First-principles data

* the reaction Pt(CH2CHCH2)2* → Pt(CH2CHCH2)(CH2CHCH)* + H* on Si-terminated PtSi(011) (axes b < a < c) precovered with 3.8 CH2CHCH2 per nm², 1.58 nm² cell: harmonic transition-state theory on rev-vdW-DF2 (remark: this method missed its lab check on clean surfaces' barriers; the layer rearranges into a higher form than its reference, and a lower one may exist; any barrier to entering the layer is left out; may be too fast, as any rise to the separated fragments isn't counted) log10(s<sub>r</sub>) at 300 °C, with s<sub>r</sub> the reactive sticking coefficient without blocking by the layer 0.0
* the reaction MoI4* → MoI3* + I* on Mo(110) precovered with 3.6 C2H5 per nm², 1.12 nm² cell: harmonic transition-state theory on r2SCAN+rVV10//rev-vdW-DF2 (remark: the same calculation in rev-vdW-DF2 missed its lab check on clean surfaces' barriers; the barrier may be too high, as the path starts above the reactants' lowest state; the saddle has no imaginary mode on a rigid slab; the layer rearranges into a higher form than its reference, and a lower one may exist; may be too fast, as any rise to the separated fragments isn't counted) log10(s<sub>r</sub>) at 300 °C, with s<sub>r</sub> the reactive sticking coefficient without blocking by the layer 0.0
* the reaction CH3CH(CH3)OH* → CH3CH(CH2)OH* + H* on Ru(0001) precovered with 1.3 PhEt per nm², 1.59 nm² cell, PhEt: ethylbenzene: harmonic transition-state theory on RPBE//rev-vdW-DF2 (remark: any barrier to entering the layer is left out; may be too fast, as any rise to the separated fragments isn't counted) log10(s<sub>r</sub>) at 300 °C, with s<sub>r</sub> the reactive sticking coefficient without blocking by the layer -13.4
* reaction Sc(Me-amd)Cp2* → Sc(CH3NC(CH3)NCH2)Cp2* + H* on Sc/Si-terminated ScSi(010) (axes c < a < b), Me-amd: N,N'-dimethylacetamidinate: harmonic transition-state theory on rev-vdW-DF2 (remark: this method missed its lab check on barriers; further bonds break past the saddle) log10 of the reactive sticking coefficient at 300 °C 0.0
* reaction Rh(EtCp)(chd)* → Rh(cyclo[CH2CHCHCHCHCH])(EtCp)* + H* on Rh(111) precovered with 7.6 CO per nm², 1.57 nm² cell, chd: 1,3-cyclohexadiene: harmonic transition-state theory on rev-vdW-DF2 (remark: this method missed its lab check on clean surfaces' barriers; any barrier to entering the layer is left out; may be too fast, as any rise to the separated fragments isn't counted) log10(s<sub>r</sub>) at 300 °C, with s<sub>r</sub> the reactive sticking coefficient without blocking by the layer 0.0
* CH<sub>3</sub>CH<sub>2</sub>I* → CH<sub>2</sub>CH<sub>2</sub>I* + H* on Ir(111) at a MeCp precoverage of 1.9 nm⁻², 1.61 nm² cell: harmonic transition-state theory on optB88-vdW//rev-vdW-DF2 (remark: the same calculation in rev-vdW-DF2 missed its lab check on clean surfaces' barriers; any barrier to entering the layer is left out; further bonds break past the saddle) log10(s<sub>r</sub>) at 300 °C, with s<sub>r</sub> the reactive sticking coefficient without blocking by the layer 0.0
* the reaction AlI3* → AlI2* + I* on Al/Ni-terminated NiAl(110) precovered with 8.5 CO per nm², 0.94 nm² cell: harmonic transition-state theory on r2SCAN+rVV10//rev-vdW-DF2 (remark: the same calculation in rev-vdW-DF2 missed its lab check on clean surfaces' barriers; any barrier to entering the layer is left out; may be too fast, as any rise to the separated fragments isn't counted) log10(s<sub>r</sub>) at 300 °C, with s<sub>r</sub> the reactive sticking coefficient without blocking by the layer -6.9
* Si<sub>3</sub>H<sub>8</sub>(ads) → SiH<sub>3</sub>SiHSiH<sub>3</sub>(ads) + H(ads) on MoSi<sub>2</sub>(112) (tetragonal, Si termination, Br precoverage 6.5 nm⁻²), 1.24 nm² cell: harmonic transition-state theory on optB88-vdW//rev-vdW-DF2 (remark: the same calculation in rev-vdW-DF2 missed its lab check on clean surfaces' barriers; the layer has a lower arrangement that the search missed; the surface itself rearranges; the layer rearranges into a higher form than its reference, and a lower one may exist) log10(s<sub>r</sub>) at 300 °C, with s<sub>r</sub> the reactive sticking coefficient without blocking by the layer -11.1
* reaction Ni(Me-amd)2* → Ni(CH3NC(CH3)NCH2)(Me-amd)* + H* on Ni/Si-terminated NiSi(111) precovered with 2.6 Si per nm², 1.54 nm² cell, Me-amd: N,N'-dimethylacetamidinate: harmonic transition-state theory on r2SCAN+rVV10//rev-vdW-DF2 (remark: the same calculation in rev-vdW-DF2 missed its lab check on clean surfaces' barriers; the saddle has no imaginary mode on a rigid slab; DFT didn't follow the whole path; may be too fast, as any rise to the separated fragments isn't counted) log10 of the reactive sticking coefficient at 300 °C 0.0
* dissociation of adsorbed SiH<sub>3</sub>Cl into adsorbed SiH<sub>3</sub> and adsorbed Cl on the Si-terminated (10-12) surface of TaSi<sub>2</sub> precovered with 9.2 Cl per nm², 1.53 nm² cell: harmonic transition-state theory on r2SCAN+rVV10//rev-vdW-DF2 (remark: the same calculation in rev-vdW-DF2 missed its lab check on clean surfaces' barriers; the layer has a lower arrangement that the search missed; the barrier may be too high, as the path starts above the reactants' lowest state; the surface itself rearranges; counts from the reactant's rearranged layer; the top may be too high, as its layer is in a higher form than the reactant's; may include a further rebuilding of the surface; the layer is metastable) log10(s<sub>r</sub>) at 300 °C, with s<sub>r</sub> the reactive sticking coefficient without blocking by the layer -28.7
* reaction Ru(tmm)(CO)3* → Ru(CO)3* + tmm* on Al-terminated RuAl(100) precovered with 14.9 Al per nm², 1.61 nm² cell, tmm: trimethylenemethane: harmonic transition-state theory on r2SCAN+rVV10//rev-vdW-DF2 (remark: the same calculation in rev-vdW-DF2 missed its lab check on clean surfaces' barriers; the barrier may be far too high, as the path may not begin at the reactant's lowest pose; the surface itself rearranges; the layer is metastable; the path may rise further; only an estimate, as no saddle converged; may be too fast, as any rise to the separated fragments isn't counted) log10 of the reactive sticking coefficient at 300 °C 0.0
* Si<sub>2</sub>Cl<sub>6</sub>* → 2 SiCl<sub>3</sub>* step on the Co/Si-terminated CoSi(100) surface at a precoverage of 2.6 CH<sub>2</sub>CHCH<sub>2</sub> per nm², 1.17 nm² cell: harmonic transition-state theory on optB88-vdW//rev-vdW-DF2 (remark: the same calculation in rev-vdW-DF2 missed its lab check on clean surfaces' barriers; may be too fast, as any rise to the separated fragments isn't counted) log10(s<sub>r</sub>) at 300 °C, with s<sub>r</sub> the reactive sticking coefficient without blocking by the layer -4.2